crystal	case	theory	H-Te bond distance at the defect in the 64-site cell with one k-point [Å]
Cd1 Te1	defect pair of the H interstitial and a missing Cd atom, charge state +1, Cs symmetry	RPBE at r2SCAN's lattice	1.681